Calculated properties

Task: estimate the r2SCAN+D3(BJ) result for Sr2Te3Se in P1 (remark: doubtful: it includes the strain energy of another functional's geometry).
Answer: mixing enthalpy with respect to C2/c SrSe₂ and C2/c SrTe₂ 22.13 meV atom⁻¹